We ran VASP (PBEsol, Makov-Payne) on S-doped Al₄₀Ga₈N₄₈ under −1% strain and found that its (+/−) level depth is -0.297 eV and its Franck-Condon ionization energy is 0.651 eV.